DFT (r2SCAN) gives ScMg2Ge (P4/mmm) a mean interband ε2 from 800 to 2500 nm of 18.

DFT (r2SCAN) gives Y4InSnN (Cmcm) a plasma frequency of 1.09 eV, a rms Fermi velocity of 3.42 ×10⁵ m/s, a resistivity times mean free path of 156 ×10⁻¹⁶ Ω m², a lowest plasma frequency of 0.95 eV, a highest plasma frequency of 1.32 eV and a resistivity times mean free path along best axis of 121 ×10⁻¹⁶ Ω m².

r²SCAN with spin–orbit coupling gives C17H15BrO4 (P-1) a r2SCAN gap with the coupling of 3.78 eV.

DFT (r2SCAN) predicts that Sr2Ir3PtGe4 (P-4m2) has an absorption of a small sphere in water (400 to 700 nm) of 25 μm²/μm³ and an absorption of a small sphere in water (700 to 1350 nm) of 4.5 μm²/μm³.

DFT (r2SCAN) predicts that Mo2FeB2 (Immm) has an interband ε2 (0.5 eV) of 71, an interband ε2 (0.75 eV) of 53, an interband ε2 (1 eV) of 50, an interband ε2 (1.25 eV) of 40, an interband ε2 (1.5 eV) of 38 and an interband ε2 (2 eV) of 26.

r²SCAN with spin–orbit coupling gives BaAl2Te4 (P4/nbm) a valence spin splitting of 0.00 meV, a valence spin splitting coefficient α of 0.00 eV Å, a conduction spin splitting of 0.00 meV and a conduction spin splitting coefficient α of 0.00 eV Å.

DFT (r2SCAN) predicts that LiBiCuO3 (P-1) has an electron mass (at 2° from a) of 1.7 m_e, an electron mass (at 8° from [01−1]) of 11 m_e and an electron mass (at 7° from [011]) of 42 m_e.

r²SCAN+U gives Sr4GaMoO8 (Cmmm) a mean electron effective mass of 1.90 m_e.

DFT (r2SCAN) gives La3Y3MgS8 (R-3m) a mean Bader charge (La) of 1.64 e, a mean Bader charge (Y) of 1.88 e, a mean Bader charge (Mg) of 1.71 e and a mean Bader charge (S) of -1.54 e.

DFT (r2SCAN) gives ZrPtCu (I4mm) a permittivity at 633 nm (ε1) of 10 and a permittivity at 633 nm (ε2) of 17.

DFT (r2SCAN) gives KPrO2 (R-3m) an elastic constant (C11) of 176 GPa, an elastic constant (C12) of 54.2 GPa, an elastic constant (C13) of 33.1 GPa, an elastic constant (C33) of 107 GPa, an elastic constant (C44) of 29.1 GPa and an elastic constant (C14) of 1.1 GPa.

r²SCAN+rVV10 gives Rb6Br5F (C2/m) a field gradient Vzz (F) of 0.118 ×10²¹ V/m² and a field gradient's asymmetry (F) of 0.21.

DFT (r2SCAN) gives CaYIn2 (Fm-3m) a colour CIELAB (L*) of 83, a colour CIELAB (a*) of -2, a colour CIELAB (b*) of -3 and a colour CIELAB (C*) of 4.

r²SCAN+rVV10 predicts that La3AsS2 (Immm) (remark: metallic, and in good metals electrons carry most of the heat) has an electronic thermal conductivity by Wiedemann Franz at 300 K (PBEsol) of 44 W/(m K), a bulk over shear modulus of 1.80, a longitudinal sound speed of 4.95 km/s, a transverse sound speed of 2.79 km/s, a mean sound speed of 3.11 km/s, a Debye temperature of 310 K and a minimum lattice thermal conductivity of 0.66 W/(m K).

DFT (r2SCAN) predicts that CoRu2Ga3 (P4/mmm) has a Curie Weiss temperature of -128 K.

DFT (r2SCAN) predicts that Ba2SrMg2In2 (R-3m) has an elastic constant (C11) of 55.2 GPa, an elastic constant (C12) of 10.9 GPa, an elastic constant (C13) of 7.9 GPa, an elastic constant (C33) of 12.2 GPa, an elastic constant (C44) of 17.7 GPa and an elastic constant (C14) of -1.0 GPa.

r²SCAN+rVV10 predicts that K3PmDy2S6 (C2/m) has a nearest neighbours (Dy–S) of 2.76 Å, a nearest neighbours (Pm–S) of 2.82 Å and a nearest neighbours (K–S) of 3.14 Å.

DFT (r2SCAN) gives SrMgIn2Al (I-4m2) a formation energy of -0.38 eV/atom.

DFT (r2SCAN) predicts that La2Cu3Al (P63/mmc) has a computed band gap of 0.00 eV.

r²SCAN+U predicts that Y2Mo2O7 (I4_1/a) has a mean Bader basin volume (Y) of 12.3 Å³, a mean Bader basin volume (Mo) of 10.9 Å³ and a mean Bader basin volume (O) of 12.9 Å³.

DFT (r2SCAN) gives Nb4Pd4Pt3 (C2/m) a computed band gap of 0.00 eV.

DFT (r2SCAN) predicts that La2Pd8Sb (Amm2) has an interband ε2 (0.5 eV) of 54, an interband ε2 (0.75 eV) of 36, an interband ε2 (1 eV) of 35, an interband ε2 (1.25 eV) of 32, an interband ε2 (1.5 eV) of 30 and an interband ε2 (2 eV) of 21.

DFT (r2SCAN) predicts that BaPt2GeSb (P2_1/m) has a nearest neighbours (Pt–Ge) of 2.56 Å, a nearest neighbours (Pt–Sb) of 2.68 Å and a nearest neighbours (Ba–Pt) of 3.34 Å.

DFT (r2SCAN) predicts that YIrF7 (P2_1/c) has a shear modulus of 31.2 GPa, a Young's modulus of 78.9 GPa, a Poisson ratio of 0.26, a density of 5.40 g/cm³, a hydrostatic bulk modulus of 53.9 GPa and a universal anisotropy index of 2.4.